At the PET-MAD-S 1.6 (machine-learned potential) level, MgLi (P4/mmm) (cell parameters taken from LiBi) shows an elastic constant C11 of 29.25 GPa, an elastic constant C12 of 1.91 GPa, an elastic constant C13 of 12.81 GPa, an elastic constant C33 of 10.40 GPa and an elastic constant C44 of 22.53 GPa.
According to PET-OMat-S+D3(BJ) (machine-learned potential), zinc-blende AlP (F-43m) (+3.6% uniaxial strain along [110], other dimensions held) (remark: without LO-TO splitting) has a highest-frequency Γ mode without LO–TO splitting of 430 1/cm. In experiments on unstrained AlP (F-43m), the zone-centre TO phonon is 54.6 meV (300 K).